Simulation summary

gaseous GaCl3(OH2), name: aquatrichlorogallium
functional: binary-encounter-Bethe (BEB) theory on Hartree-Fock orbitals with an ωB97M-V threshold
remark: not checked against measurements
total cross section for ionization by electron impact at 12 eV: 0.0701 Å²
total cross section for ionization by electron impact at 15 eV: 1.55 Å²
total cross section for ionization by electron impact at 20 eV: 4.76 Å²
total cross section for ionization by electron impact at 30 eV: 9.12 Å²
total cross section for ionization by electron impact at 50 eV: 12.8 Å²
total cross section for ionization by electron impact at 70 eV: 13.7 Å²

monoclinic HfO2(001) between TiN(111) electrodes, Hf atom (bonded to 3 O at 1.99 to 2.12 Å and 2 Ti at 2.87 to 3.12 Å; 2.5 Å into the monoclinic HfO2(001) from the electrode's outer plane) in a stack
functional: PBEsol ΔSCF on r2SCAN geometries
remark: atoms' shifts narrowly missed their lab check; one small model of the interface; a final state screened by an electron from the metal, up to 1 eV under the poorly screened one; the oxide's binding energies are probably too high
Hf 4f binding energy relative to gas-phase HfF4 (solid referenced to the Fermi level, gas to the vacuum level): -9.26 eV

Al2Ca (Fd-3m, #227), N_i
functional: PBEsol + defect scattering theory
remark: not checked against measurements
residual resistivity per atomic percent in the dilute limit: 15.5 μΩ cm per at.%

reaction of InCl3 with Si2H6 to form In(SiH3)Cl2 and SiH3Cl in the gas phase
functional: transition-state theory with Eckart tunneling on PBE0-D3(BJ)//ωB97X-D3(BJ)
remark: not checked against measurements
log10 k at 100 °C (high-pressure limit, k in cm³ molecule⁻¹ s⁻¹): -27.6
log10 k at 200 °C (high-pressure limit, k in cm³ molecule⁻¹ s⁻¹): -24.7
log10 k at 300 °C (high-pressure limit, k in cm³ molecule⁻¹ s⁻¹): -22.8
log10 k at 400 °C (high-pressure limit, k in cm³ molecule⁻¹ s⁻¹): -21.5

amorphous HfO2 with 6.7 OH per nm², then modified (OH replaced by F: 0.8 per nm²), recoil ejection of F from the surface, single recoil event of 8.367 eV, outermost F knocked outward at 0° to the surface normal, 1 F-Hf bond to the substrate, 1.19 nm² supercell at 0 K
functional: r2SCAN molecular dynamics
remark: the fragment may still share charge with the slab where its flight was stopped; a learned potential made the glass
strongest attractive force pulling the fluorine atom back towards the surface: 2.81 eV/Å
F height change z − z_0 at the peak restoring force: 0.54 Å
emission angle with respect to the normal at the moment the fluorine escapes the surface: 10 °
lateral translational energy of F upon detachment from the surface: 0.09 eV
kinetic energy of the substrate when F clears the surface: 0.16 eV
largest displacement of any substrate atom when the fluorine atom breaks free of the surface: 0.61 Å

amorphous Si3N4 with 4.3×10¹⁴ cm⁻² NH2 and 4.3×10¹⁴ cm⁻² NH, reaction [C6H5S]* + HfCp(NMe2)3 → NMe2* + [C6H5S]Hf(C5H5)(NMe2)2 (HfCp(NMe2)3 = (cyclopentadienyl)tris(dimethylamido)hafnium) at a full inhibitor layer of benzenethiol (bound by PhSH + NH2* → C6H5S* + NH3; 3.4 per nm²), surface cell area 1.16 nm², p = 10 Pa
functional: transition-state theory on r2SCAN+rVV10
remark: not checked against measurements; from a constrained structure, not a true saddle; its edge-sharing tetrahedra may be unusually reactive; one patch of a glass that a learned potential made; the slab has a lower form; with estimated vibrations
k_B T² d ln k/dT for the reaction from the adsorbed state at 250 °C: 5.67 eV
lg(A/s⁻¹) for the forward reaction of the adsorbed reactant, T = 250 °C: 11.0
decadic logarithm of the rate coefficient in s⁻¹ for reaction out of the adsorbed state at 250 °C: -43.6
decadic logarithm of the reaction probability per incident molecule at 250 °C: -56.7

clean Mo(110) surface, Cl atom (bonded to 3 Mo of the surface) of the adsorbed product of the step WCl5 → WCl4* + Cl*, coverage 0.89 × 10¹⁴ cm⁻²
functional: RPBE ΔSCF on r2SCAN+rVV10 geometries
remark: its lab check passed, but had no case like this; the product may have lower forms
Fermi-referenced Cl 2p3/2 XPS binding energy calibrated to a single measured peak: 199.33 eV

the gas-phase reaction MoO2(acac)2 + NH3 → MoO2(NH2)(acac) + Hacac, acac: acetylacetonato
functional: CCSD(T)//PBE0-D3(BJ)
remark: not checked against measurements
reaction enthalpy ΔH_r at T = 298 K: 75.5 kJ/mol

H-Ge(100) surface (2×1, 1 H on each dimer atom), etch step F2(g) → F (on a further Ge) + F (on the site's own Ge), with none of the surface's bonds parted (the first reaction of F2 near the Ge-Ge back bond of (*Ge)2GeF2; once the site has reacted with 1 HF), in-plane cell area of 1.28 nm²
functional: r2SCAN+rVV10
remark: this method missed its lab check on barriers; another bond may react more easily; no saddle was found
E_act (measured from the beginning of the reaction pathway): 0.00 eV

reaction Al(Me-amd)* → Al* + Me-amd* on Al-terminated θ-CuAl2(001) precovered with 8.2 N per nm², 1.46 nm² cell, Me-amd: N,N'-dimethylacetamidinate
functional: harmonic transition-state theory on optB88-vdW//rev-vdW-DF2
remark: the same calculation in rev-vdW-DF2 missed its lab check on clean surfaces' barriers; the surface itself rearranges; the layer rearranges into a higher form than its reference, and a lower one may exist; an adsorbed atom has sunk below the surface; the saddle has no imaginary mode on a rigid slab; the search may have missed a lower arrangement of the layer; may include a further rebuilding of the surface; the barrier may be too low, as DFT didn't follow the whole path; DFT didn't follow the whole path
base-10 logarithm of the per-site reverse rate constant in s⁻¹ at 300 °C and unit coverages: 0.4

amorphous InGaZnO_x (In/Ga/Zn molar ratio 5/1/6), O atom (bonded to 4 Zn; 3.12 Å from the defect) at interstitial H (charge +1; as a hydroxyl; nearest metals Zn at 2.6 Å, Zn at 2.6 Å, In at 2.6 Å, Zn at 2.8 Å and Zn at 2.8 Å)
functional: r2SCAN
remark: such values missed their lab check; a learned potential made the glass; includes a lasting rearrangement of the glass
nuclear quadrupole coupling constant C_Q of ¹⁷O: -3.81 MHz
EFG tensor asymmetry: 0.36

Ru(0001) with 8.9 O per nm² on its terrace, etch step *RuO + *O → RuO2(g) (the Ru is an adatom, and takes O from the terrace), 1.01 nm² cell
functional: RPBE//r2SCAN+rVV10
remark: not checked against measurements; a structure isn't fully relaxed; its electronic state is in doubt; the open-shell product is less sure
ΔE_rxn (to separated products): 2.42 eV
desorption energy of the product molecule: 2.71 eV
E_des (from the most stable adsorbed form found): 2.99 eV